* BiSbTeSe2 (#160): the study of doping limits (r2SCAN+rVV10, against HSE06's band edges) E_pin(p-type) − E_VBM -0.06 eV, EC − EF at the n-type doping limit 0.04 eV
* samarium copper germanide (SmCu2Ge2) (#139): r2SCAN shear modulus G 62 GPa, elastic modulus 157 GPa